Calculated properties

DFT-r2SCAN predicts that AuGaHfO3 (R-3) has a volumetric mass density of 7.91 g/cm^3, an energy relative to the most stable decomposition products of 284 meV atom⁻¹ and an E_coh of 5.75 eV per atom.
r²SCAN+rVV10 gives O5Sc2Sn (No. 194) a volumetric mass density of 4.27 g/cm^3, an energy relative to the most stable decomposition products of 283 meV atom⁻¹ and an E_coh of 6.16 eV per atom.
DFT-r2SCAN predicts that CuO6Pt2Sc (No. 2) has a volumetric mass density of 8.75 g/cm^3, an energy relative to the most stable decomposition products of 133 meV atom⁻¹, an E_coh of 4.99 eV per atom and a N(E_F) of 0.14 per eV per atom.
r²SCAN+U gives O4TcTi (No. 13) a volumetric mass density of 5.47 g/cm^3 and an energy relative to the most stable decomposition products of 31 meV atom⁻¹.
r²SCAN+rVV10 predicts that Sr2NiN2 (I4/mmm) has a volumetric mass density of 4.85 g/cm^3, an energy relative to the most stable decomposition products of -68 meV atom⁻¹ and an E_coh of 4.45 eV per atom.
DFT-r2SCAN predicts that O2Sr (No. 87) has a volumetric mass density of 3.47 g/cm^3, an energy relative to the most stable decomposition products of 82 meV atom⁻¹ and an E_coh of 4.51 eV per atom. In experiments on O2Sr (tetragonal, I4/mmm), the density is 4.71 g/cm³ (X-ray density).
DFT-r2SCAN gives Ge2O6Tc (No. 1) a volumetric mass density of 6.33 g/cm^3, an energy relative to the most stable decomposition products of 26 meV atom⁻¹ and an E_coh of 5.19 eV per atom.
r²SCAN+U gives BaMnTaO5 (P4/mmm) a volumetric mass density of 5.76 g/cm^3 and an energy relative to the most stable decomposition products of 261 meV atom⁻¹.
DFT-r2SCAN gives ordered Cs2Te0.25Se0.75 (No. 6) a volumetric mass density of 4.21 g/cm^3, an energy relative to the most stable decomposition products of 7 meV atom⁻¹ and an E_coh of 2.54 eV per atom.
r²SCAN+rVV10 gives Bi2SiTe5 (R-3m) a volumetric mass density of 7.15 g/cm^3, an energy relative to the most stable decomposition products of 200 meV atom⁻¹, an E_coh of 2.83 eV per atom and a N(E_F) of 0.25 per eV per atom.
DFT-r2SCAN predicts that AgGaO5Si (No. 129) has a volumetric mass density of 5.05 g/cm^3, an energy relative to the most stable decomposition products of 324 meV atom⁻¹, an E_coh of 4.60 eV per atom and a N(E_F) of 0.22 per eV per atom.
r²SCAN+rVV10 predicts that CuH6RaRh (No. 176) has a volumetric mass density of 6.55 g/cm^3, an energy relative to the most stable decomposition products of -13 meV atom⁻¹ and an E_coh of 3.22 eV per atom.
r²SCAN+rVV10 predicts that GeNbTe4Ti (No. 8) has a volumetric mass density of 6.68 g/cm^3, an energy relative to the most stable decomposition products of 246 meV atom⁻¹, an E_coh of 4.07 eV per atom and a N(E_F) of 0.24 per eV per atom.
DFT-r2SCAN gives Bi2O3 (No. 31) a volumetric mass density of 7.83 g/cm^3, an energy relative to the most stable decomposition products of 50 meV atom⁻¹ and an E_coh of 3.82 eV per atom. In experiments on Bi2O3 (P21/c), the cohesive energy is 3.5977 eV per atom (298 K, enthalpy of atomisation at 298.15 K). In experiments on Bi2O3 (α (bismite), P21/c), the density is 9.371 g/cm³ (298 K, X-ray density).
DFT-r2SCAN predicts that O5Sc2Sr2 (No. 51) (non-spin-polarized) has a volumetric mass density of 4.41 g/cm^3 and an E_coh of 6.28 eV per atom.
r²SCAN+U predicts that AlB3Mo2O9 (No. 147) has a volumetric mass density of 4.66 g/cm^3 and an energy relative to the most stable decomposition products of 2 meV atom⁻¹.
r²SCAN+rVV10 predicts that Se4Zr (No. 11) has a volumetric mass density of 5.16 g/cm^3, an energy relative to the most stable decomposition products of 40 meV atom⁻¹ and an E_coh of 4.31 eV per atom.
DFT-r2SCAN gives O5SnSr4 (No. 14) a volumetric mass density of 5.03 g/cm^3, an energy relative to the most stable decomposition products of 45 meV atom⁻¹ and an E_coh of 5.13 eV per atom.
r²SCAN+U gives Zn4Fe11O20 (I41/a) a volumetric mass density of 5.25 g/cm^3 and an energy relative to the most stable decomposition products of 3 meV atom⁻¹.
r²SCAN+rVV10 predicts that Ta3Te5 (No. 12) has a volumetric mass density of 9.20 g/cm^3, an energy relative to the most stable decomposition products of 32 meV atom⁻¹, an E_coh of 5.08 eV per atom and a N(E_F) of 0.41 per eV per atom.
DFT-r2SCAN predicts that Cu2O6Ru (No. 10) has a volumetric mass density of 5.07 g/cm^3, an energy relative to the most stable decomposition products of 214 meV atom⁻¹, an E_coh of 4.01 eV per atom and a N(E_F) of 0.26 per eV per atom.
DFT-PBEsol predicts that In3NiRh4 (No. 229) has a volumetric mass density of 11.13 g/cm^3, an energy relative to the most stable decomposition products of 55 meV atom⁻¹ and a N(E_F) of 0.87 per eV per atom.
r²SCAN+rVV10 gives RhSbSi (No. 64) a volumetric mass density of 7.84 g/cm^3, an energy relative to the most stable decomposition products of 328 meV atom⁻¹, an E_coh of 4.73 eV per atom and a N(E_F) of 0.47 per eV per atom.
DFT-r2SCAN gives Ba5C2F2 (I4/mmm) a volumetric mass density of 3.68 g/cm^3, an E_coh of 4.41 eV per atom and a N(E_F) of 0.58 per eV per atom.